iridium (Fm-3m), cleavage fracture on (210) planes, stepped cleavage, 4.71 × 7.19 Å surface cell, γ = 77° by DFT (r2SCAN) (remark: not checked against measurements) => relaxed cleavage energy (sum over both faces, most stable structure found in r2SCAN) 6.51 J m-2
copper (Fm-3m), (100) cleavage through a layer of substitutional Si on Cu sites, Γ_Si = 3.92 nm⁻² (1 per 4 primitive 2D cells), cell charge q = 0, cleaved between atomic planes spaced by 1.79 Å by PBEsol on rescaled r2SCAN geometries (remark: not checked against measurements) => energy per unit cross-sectional area to cleave into two relaxed surfaces 3.49 J m-2
rhenium (P63/mmc), cleavage fracture on (10-10) planes, bulk interplanar distance at the cut d = 1.59 Å by RPBE on rescaled r2SCAN geometries (remark: not checked against measurements; in r2SCAN the structure is unstable, or nearly so, even before it's strained) => relaxed work of separation W_sep in the 1×1 surface cell (both surfaces combined) 5.48 J m-2, unrelaxed cleavage energy (total for both faces) 5.73 J m-2, σ_max of the rigid traction–separation curve (estimated at the r²SCAN peak position) 38.5 GPa
ZrAl3 (I4/mmm), cleavage on the (101) plane, D023 structure, with a stepped cut in a cell of 8.00 × 9.06 Å at 77° by RPBE on rescaled r2SCAN geometries (remark: not checked against measurements) => relaxed cleavage energy (sum over both faces, most stable structure found in r2SCAN) 3.12 J m-2
cobalt (P63/mmc), (0001) cleavage through a layer of substitutional Pt on Co sites, Γ_Pt = 4.78 nm⁻² (1 per 4 primitive 2D cells), cell charge q = 0, cleaved between atomic planes spaced by 1.98 Å by r2SCAN+rVV10 on rescaled PBEsol geometries (remark: not checked against measurements) => energy per unit cross-sectional area to cleave into two relaxed surfaces 4.65 J m-2
TiO2 (P42/mnm), cleavage on the (111) plane, rutile-type structure, a corrugated cut whose sides interlock by 0.24 Å, with O outermost on both sides by PBEsol on rescaled r2SCAN geometries (remark: not checked against measurements; may depend on the slab's thickness; the clean faces are a reconstruction, which may need heat to form) => relaxed work of separation W_sep in the 1×1 surface cell (both surfaces combined) 2.26 J m-2
Ni2Al3 (P-3m1), cleavage fracture on (01-12) planes, D5_13-type, Ni/Al termination on both fracture surfaces, cut across a 1.83 Å interplanar gap by PBEsol on rescaled r2SCAN geometries (remark: not checked against measurements; the indices depend on the axes' setting, which may be turned 180° about c from the usual one) => relaxed work of separation W_sep in the 1×1 surface cell (both surfaces combined) 4.06 J m-2, unrelaxed cleavage energy (total for both faces) 4.18 J m-2, σ_max of the rigid traction–separation curve (estimated at the r²SCAN peak position) 27.3 GPa
ruthenium metal (P63/mmc), (0001) cleavage through a layer of substitutional Nb on Ru sites, Γ_Nb = 3.95 nm⁻² (1 per 4 primitive 2D cells), cell charge q = 0, cleaved between atomic planes spaced by 2.13 Å by PBEsol on rescaled r2SCAN geometries (remark: not checked against measurements) => energy per unit cross-sectional area to cleave into two relaxed surfaces 5.96 J m-2
tungsten disilicide (I4/mmm), cleavage fracture on (111) planes, C11b crystal, decohesion between two silicon planes initially 0.37 Å apart by r2SCAN+rVV10 on r2SCAN geometries (remark: not checked against measurements) => relaxed work of separation W_sep in the 1×1 surface cell (both surfaces combined) 5.69 J m-2, unrelaxed cleavage energy (total for both faces) 6.29 J m-2, σ_max of the rigid traction–separation curve (estimated at the r²SCAN peak position) 42.5 GPa
lithium fluoride (Fm-3m), cleavage fracture on (211) planes, cleaved between atomic layers 0.81 Å apart, each surface terminated by both Li and F by PBEsol on rescaled r2SCAN geometries (remark: not checked against measurements; the clean faces are a reconstruction, which may need heat to form) => relaxed work of separation W_sep in the 1×1 surface cell (both surfaces combined) 1.796 J m-2
Mo (Im-3m), cleavage through a sheet of Ti on Mo sites in the (100) plane, 2.52 Ti per nm² or 1 per 4 primitive cells of the plane, neutral cell, cut between atomic planes 1.58 Å apart by DFT (r2SCAN) (remark: not checked against measurements; r2SCAN probably overstates the clean faces' magnetism) => energy per unit cross-sectional area to cleave into two relaxed surfaces 6.78 J m-2
CuBe (Pm-3m), cleavage fracture on (110) planes, cleaved between atomic layers 1.89 Å apart, each surface terminated by both Cu and Be by PBEsol on rescaled r2SCAN geometries (remark: not checked against measurements) => relaxed work of separation W_sep in the 1×1 surface cell (both surfaces combined) 4.04 J m-2, unrelaxed cleavage energy (total for both faces) 4.06 J m-2, σ_max of the rigid traction–separation curve (estimated at the r²SCAN peak position) 28.4 GPa